1. ZrSiC2 (P3m1): DFT (PBEsol) ρ 4.527 g/cm³, average nearest-neighbor distance 1.979 angstrom, lattice parameter a 3.315 angstrom, average Zr-site bond length (4 nearest neighbors) 2.132 angstrom
2. intermetallic IrRu2Co (P-6m2, No. 187): DFT (PBEsol) ρ 14.64 g/cm³, average nearest-neighbor distance 2.554 angstrom, lattice parameter a 2.670 angstrom, cell length c 8.328 angstrom, average Ir-site bond length (12 nearest neighbors) 2.668 angstrom